We ran HSE06 ΔSCF on r2SCAN+rVV10 geometries on an I atom (in HfI4; bonded to Hf, and to Si of the surface) of reacted HfI4 (inserted into a surface Si-O bond) on dried a-SiO2 with strained, exposed Si atoms and 1.4 free OH groups per nm² (surface coverage 0.69 nm⁻²) (remark: its lab check passed, but had no case like this; one small patch, and a learned potential made the glass; the surface is metastable, as it has a lower form; other products may be lower) and found that its I 3d5/2 XPS peak position on a binding-energy scale zeroed at the adsorbate-free surface's vacuum level and calibrated with one measured line is 626.29 eV.
When Al0.67Sc0.33N in the sodium chloride structure with Be occupying 2.08% of the cation positions and O occupying 2.08% of the anion positions (unstressed, disorder represented by a single Al31Sc16BeN47O quasirandom cell) is calculated with HSE06 on r2SCAN+rVV10 geometries (remark: the same calculation in r2SCAN+rVV10 missed its lab check), the total energy relative to the wurtzite structure is 116.8 meV per formula unit.
We ran r2SCAN+rVV10 on the reaction Zr(NMe2)4 → C8H23N4Zr* + H* (by C-H scission, on the surface's metal atoms; Zr(NMe2)4 = tetrakis(dimethylamido)zirconium) at a full inhibitor layer of aniline (bound by aniline → C6H6N* + ½ H2; 4.5 per nm²) on pristine (100) surface of TiN (A = 1.78 nm² per cell) (remark: not checked against measurements; a higher saddle may lie on the way; an unconfirmed saddle) and found that its ETS − E(separated reactants) is 2.33 eV and its ETS(inhibited) − ETS(uninhibited), each at its best site is 4.63 eV.
We ran ωB97M-V//PBE0-D3(BJ) on the gas-phase reaction WBr → W + Br (remark: a ground state's spin is unsure) and found that its enthalpy of bond dissociation at 298 K is 342.3 kJ mol⁻¹, its ΔG (298 K, 1 bar) is 316 kJ mol⁻¹, its ΔG (500 K, 1 bar) is 298 kJ mol⁻¹ and its ΔG (700 K, 1 bar) is 280 kJ mol⁻¹.
When amorphous ternary In-Ga-O oxide, In:Ga = 1:1 by atom count is calculated with DD-PBE0 (remark: a learned potential made the glass; larger cells give narrower gaps), the calculated Eg including tail states is 3.60 eV.
We ran r2SCAN on the complex formed by a H interstitial and a C-on-Si antisite in 4H-silicon carbide (4H polytype, charge +1, Cs symmetry, local vibrational mode: the 4th highest of 6, in a phonon gap) and found that its E_kin(atom)/E_kin(mode) for C at 1.53 Å from the defect C (smaller ratio of 2 such atoms) is 0.02.
When a Ru interstitial in baddeleyite-type hafnium oxide (spin magnetic moments of 1 and 0 μB in charge states -1 and -2, respectively) is calculated with r2SCAN (remark: one charge is never the lowest (negative U); this method missed its lab check), the ε(1-/2-) − Ev is 3.86 eV and the Ec − ε(1-/2-) is 0.72 eV.
We ran r2SCAN+rVV10//rev-vdW-DF2 on the elementary step CH2C(O)CC(CH)O* + * → CH2C(O)CCO* + CH* on Ir(211) (remark: the same calculation in rev-vdW-DF2 missed its lab check) and found that its energy barrier for the surface reaction from the adsorbed initial state is 1.38 eV.
We ran r2SCAN+rVV10 on a single Ru adatom on Au(100) (remark: this method missed its lab check on metal adatoms; the adatom is metastable, as it's lower once it enters or rearranges the surface) and found that its adsorption energy referenced to the isolated gas-phase atom (negative if bound) is -4.018 eV.
When the surface reaction AlH(CH3)2Cl(ads) + NiCl(ads) → AlH(CH3)Cl(ads) + Ni(CH3)Cl(ads) on Al/Ni-terminated NiAl(110) is calculated with harmonic transition-state theory on rev-vdW-DF2 (remark: this method missed its lab check on barriers; the path may rise further; only an estimate, as no saddle converged), the log10 of the site-normalized forward rate constant in s⁻¹ at unit coverages, 200 °C is 7.9, the log10 of the site-normalized forward rate constant in s⁻¹ at unit coverages, 300 °C is 8.7, the log10 of the site-normalized forward rate constant in s⁻¹ at unit coverages, 400 °C is 9.2 and the log10 of the backward rate constant in site⁻¹ s⁻¹ at 300 °C and unit coverages is 0.9.
When P adatom on a freestanding 2H-MoS2 monolayer is calculated with HSE06 (remark: the same atoms are lower as another defect; such sites, shapes and spins missed their lab check), the Δz of P above the outermost atomic plane (q = 0) is 2.01 Å, the P Bader charge, charge state 0 is 0.35 e, the net spin polarization N_↑ − N_↓ in the -1 charge state is 0.0 μB, the nearest-neighbour P–S distance in charge state -1 is 1.94 Å, the Δz of P above the outermost atomic plane (q = -1) is 1.98 Å and the P Bader charge, charge state -1 is 0.27 e.
When the reaction [La(H2O)9]³⁺ + HO2⁻ ⇌ [La(HO2)(H2O)7]²⁺ + 2 H2O in aqueous solution (ligand, in any protonation state: peroxide) is calculated with ωB97M-V/SMD//B3LYP-D4 with 12 explicit outer waters (remark: this method missed its lab check; the method's mean absolute error on like measurements is 1.8 log units), the log₁₀ K_bind (25 °C) is 3.8 and the standard Gibbs free energy of reaction at 25 °C is -21.9 kJ mol⁻¹.
We ran BEEF-vdW on rev-vdW-DF2 geometries on an ordered monolayer of the amine C18H39N (R-NH2 → RNH2*, R = octadecyl) on bare anatase TiO2(101) (remark: this kind of calculation missed its lab check) and found that its most stable coverage by energy per molecule (among 2.58, 3.45 and 5.17) is 2.58 molecules/nm².
We ran r2SCAN on an O atom (bonded to 1 Ga and 3 Zn; 3.73 Å from the defect) at interstitial H (charge -1; as a hydroxyl; nearest metals Zn at 2.4 Å, Ga at 2.4 Å, Zn at 2.4 Å, Zn at 2.7 Å and Zn at 2.7 Å) in gallium zinc oxide (amorphous, 1 Ga per 2 Zn) (remark: not checked against measurements; a learned potential made the glass; metals trap two of the electrons, and in HSE06 such forms are almost never as stable as charge +1; without the cell's charged background, about 0.2 eV higher per unit of positive charge; with the core hole its sign may differ) and found that its initial-state contribution to the O 1s binding energy shift from the average over O atoms in the defect-free film is 0.14 eV and its ΔEB(O 1s, initial state) with respect to the same site in the defect-free cell is 0.28 eV.
We ran r2SCAN on an In atom (bonded to 5 O at 2.05 to 2.31 Å) in a-InGaZnO4 (cooling rate 3 K/ps) (pristine, quenched model 1) (remark: such values missed their lab check, which had only other elements; a learned potential made the glass; the sign means little, as η is near 1) and found that its C_Q (e²qQ/h) of ¹¹⁵In is -275 MHz and its ηQ is 0.97.
We ran r2SCAN+rVV10 on the reaction Cu* + 2 Cl* + 2 N2H4(g) → Cu vacancy + CuCl2(N2H4)2(g) at a top Cu atom (originally bonded to 4 Cl) on CuCl2(001) (1.67 nm² cell) (remark: not checked against measurements; a lower magnetic state may exist) and found that its net reaction energy per atom removed is 0.86 eV.
When an O atom (neighbours Ga at 1.92 Å (which has 4 O), Ga at 1.98 Å (4 O), Zn at 2.06 Å (4 O), Zn at 2.09 Å (4 O); 1.46 Å from the defect) at an O vacancy (charge +2; the missing O was bonded to 1 In, 1 Ga and 2 Zn; nearest metals Zn at 1.7 Å, Zn at 2.1 Å, Ga at 2.3 Å, In at 2.7 Å and Zn at 3.1 Å) in amorphous 1:1:4 indium-gallium-zinc oxide is calculated with HSE06 ΔSCF on r2SCAN geometries (remark: not checked against measurements; a learned potential made the glass; without the cell's charged background, about 0.2 eV higher per unit of positive charge), the oxygen 1s core-level binding energy minus its mean value in the film without defects is 1.33 eV.
We ran transition-state theory on optB88-vdW//r2SCAN+rVV10 on RuO4 adsorbed on a full inhibitor layer of methanethiol (bound by MeSH → CH3S* + ½ H2; 6.1 per nm²), less one molecule per cell, on Cu (111), bare (10 Pa gas pressure, 1.48 nm² cell) (remark: not checked against measurements; the inhibitors move aside, over an unknown barrier; with estimated vibrations) and found that its log10 of the equilibrium fractional coverage of the molecular (non-dissociated) precursor state at 250 °C, ignoring its reactions is 0.0.
We ran LAK on Ag2Ba (P6/mmm) (after r2SCAN structural relaxation) and found that its ρ₀λ product along a (constant mean free path approximation) is 20.1 ×10⁻¹⁶ Ω m², its c-axis ρ₀λ figure of merit in the constant-mean-free-path approximation is 32.1 ×10⁻¹⁶ Ω m² and its product of bulk resistivity and electron mean free path ρ0λ (constant λ, conductivity averaged over directions) is 23.0 ×10⁻¹⁶ Ω m².
When (2,4-dimethylpentadienyl)(ethylcyclopentadienyl)ruthenium adsorbed on bare Ru(0001) (1.01 nm² cell, gas at 10 Pa) is calculated with transition-state theory on rev-vdW-DF2//r2SCAN+rVV10 (remark: this method missed its lab check on desorption; crowded by its periodic images; the adsorbed molecule has a nearly broken bond), the log10 of the equilibrium fractional coverage of the molecular (non-dissociated) precursor state at 250 °C, ignoring its reactions is 0.0.
We ran PBE0-D3(BJ)//ωB97X-D3(BJ) on the unimolecular decomposition of MoSF2(g) to MoSF(g) and F(g) (remark: not checked against measurements) and found that its bond dissociation energy D_0 is 5.21 eV.
When rhenium at the coincidence-lattice interface of molybdenum (110) with the (0001) face of β-phase Si3N4 (Γ = 1/1.05 atoms/nm², 15:2 interface supercell, twisted by 19.5°, Si3N4 lattice strained 3.6% and 1.5%) is calculated with RPBE (remark: the same calculation in r2SCAN missed its lab check; an idealized interface, with no sites tried inside the Si3N4; the fracture surfaces are metastable), the Rice-Wang strengthening energy per solute atom (positive = strengthening, negative = embrittling), solute remaining on the Mo surface is 0.38 eV.
When the complex formed by a N vacancy and a Mg dopant on a Si site in β-silicon nitride (minimum-energy configuration at every charge state) is calculated with r2SCAN (remark: not checked against measurements), the ΔV_rel (q = -2, EF = EV) is 7.4 Å³ and the relaxation volume (charge state -2, electron reservoir at the CBM) is 2.8 Å³.
When the bcc W(110) / δ-Ni2Si(010) junction (stacking from bottom to top, 9:2 coincidence cell, strain ≤ 2.1%, close-packed rows rotated by 6° from one crystal to the next) is calculated with PBEsol (remark: the same calculation in r2SCAN missed its lab check; an idealized interface), the adhesion work of Ni2Si atop W is 4.68 J m-2.
When the gas-phase reaction SiH3OCH(CH2N(CH3)2)(CH3) → CH3N(CH2)CH3 + SiH3OCHCH3 is calculated with ωB97M-V//PBE0-D3(BJ) in PySCF (remark: not checked against measurements), the enthalpy change for the reaction at 298 K is 334.5 kJ mol⁻¹.
When the aqueous equilibrium [Si(C6H5O2)2(OH)2] ⇌ [Si(C6H4O2)2(OH)]⁻ + H2O + H⁺ (ligand, in any protonation state: catecholate) is calculated with LC-ωPBE-D3(BJ)/SMD//B3LYP-D4 with no outer waters and a literature proton hydration energy (remark: the same calculation in ωB97M-V/SMD missed its lab check; the method's mean absolute error on like measurements is 4.1 log units), the pKa (25 °C) is -1.5.
When the gas-phase reaction MoF3(OH)2 → MoF2(OH)2 + F is calculated with ωB97M-V//PBE0-D3(BJ) in PySCF, the enthalpy of bond dissociation at 298 K is 424.9 kJ mol⁻¹.
When a MoS2 monolayer covered by a parallel-oriented WS2 monolayer in AbA CaC registry (site letters run upward, cations lowercase and anions uppercase, layers constrained to equal in-plane lattice constants) is calculated with optB86b-vdW (remark: not checked against measurements), the electrostatic potential offset between vacuum plateaus (top minus bottom) is 93.0 mV, the interlayer shear mode of rigid layers is 19.8 1/cm and the ω_LBM (rigid layers) is 32.9 1/cm.
We ran PBE0-D3(BJ) on r2SCAN+rVV10 geometries on the reaction Si-O + H2O → Si-OH + H-O of one molecule with one Si-O bond in glassy ZrSiO4 (at one 1.67 Å bond between the attacked Si (bonded to 4 O) and the leaving O (bonded to 1 Si and 2 Zr, at 98° and 105° to the bond), selected for its low transition state) (remark: barely checked against measurements; a learned potential made the glass; other bonds change too; probably about 0.2 eV too low, to judge by coupled cluster on molecules; the search is unsure in glasses with a metal; includes the molecule's move from another atom, where it may react more easily) and found that its barrier height from the molecule's lowest-energy configuration adjacent to the bond is 0.68 eV.
We ran a collision-limit estimate on CCSD(T)//PBE0-D3(BJ) on the gas-phase reaction SnCl3(OCH2CF3) → SnCl3 + OCH2CF3 (remark: not checked against measurements) and found that its upper limit of log10 k∞ (k∞ in s⁻¹) at 200 °C is -15.4, its upper limit of log10 k∞ (k∞ in s⁻¹) at 300 °C is -9.2 and its upper limit of log10 k∞ (k∞ in s⁻¹) at 400 °C is -4.8.
We ran r2SCAN+rVV10 on the reaction PH3(g) + CH3* → PH2* + CH4(g) (exchange with a surface group; the molecule's H atom bonds to the surface group's C atom, and the rest of the molecule stays on the surface) at a surface Al atom on otherwise clean (110)-oriented AlAs surface (H on an adjacent As, 1.36 nm² surface cell) (remark: not checked against measurements) and found that its adsorption energy before reaction (negative if bound) is -1.12 eV, its ΔE_rxn from the separated reactants to the separated products is -0.60 eV, its pre-desorption reaction energy, from separated reactants to adsorbed products is -0.87 eV and its energy cost of desorbing the gaseous product from the surface is 0.27 eV.
We ran r2SCAN on the N_O defect in a-In-Ga-Zn-O with a cation ratio of In:Ga:Zn = 4:2:3 (O site, original bond lengths Ga–O 1.88 Å, Zn–O 2.05 and 2.06 Å, In–O 2.41 Å) (remark: a learned potential made the glass; not checked against measurements, and a related check on crystals missed; the RPA puts such levels lower in energy; one site in one model) and found that its Ec − ε(1+/1-) is 0.99 eV.